First-principles data

We ran HISS on defect complex of an oxygen vacancy and an added sulfur atom near the a-HfO2/a-In2O3 heterointerface (depth in a-In2O3 = 0.6 Å, relative to interface 1) (remark: one site in one model; one charge is only metastable; the glass itself may hold the carrier; includes a wider rearrangement of the stack; the same calculation in HSE06 missed its lab check) and found that its defect level (+2/+1) above E_V of a-In2O3 is 3.41 eV.